Simulation summary

CaSn2Bi2 (space group Cmcm), (001) surface, 6.9 Å film | SG4 | theoretical band gap: 0.00 eV
Ti$_3$Ni$_4$Bi$_4$ (space group I-42m, no. 121) | mTASK | theoretical band gap: 0.73 eV
Ba$_2$MgZnGe$_2$ (space group C2/m, no. 12) | HSEsol | theoretical band gap: 0.00 eV
PdNi4, (110) film, about 8 Å thick ({210} on the underlying cubic axes) | HSEsol | theoretical band gap: 0.00 eV
BaY$_3$Ru (space group Pmma, no. 51) | HISS | theoretical band gap: 0.00 eV
SrFeRhAs$_2$ (space group I-4m2, no. 119) | HSE06 hybrid DFT | theoretical band gap: 0.00 eV
Pd$_3$NiZn$_2$(0 1 0) surface (space group Cmmm, no. 65), 6.3 Å thick film | HSE06 hybrid DFT | theoretical band gap: 0.00 eV
CrAl3, (0001) film, about 9 Å thick | HSE06 hybrid DFT | theoretical band gap: 0.00 eV
IrCo$_4$Ag$_3$(11-20) surface (space group P3m1, no. 156), 5.3 Å thick film | HSE06 hybrid DFT | theoretical band gap: 0.00 eV
silicon monoselenide (space group Cmc2$_1$, no. 36), atomically thin sheet, 2 ML | MVS | theoretical band gap: 0.91 eV
La$_6$InPbGe (space group P-6, no. 174) | HSE06 hybrid DFT | theoretical band gap: 0.00 eV
BaNiRuGe2 (space group I-4m2), (100) surface, 8.1 Å film | HSE03 | theoretical band gap: 0.00 eV
MgRh$_4$Ge$_6$(0 0 1) surface (space group I-42m, no. 121), 9.0 Å thick film | HSE06 hybrid DFT | theoretical band gap: 0.00 eV
Co6Pd (space group R-3m), (11-20) surface, 3.8 Å film | DFT (PBEsol) | theoretical band gap: 0.00 eV
TaMo$_2$Se$_6$ (space group Cm, no. 8), atomically thin sheet, 2 ML | r2SCAN+rVV10 | theoretical band gap: 0.00 eV
Ta$_3$W$_5$(1 1 0) surface (space group P4/mmm, no. 123), 11.3 Å thick film | HSE06 hybrid DFT | theoretical band gap: 0.00 eV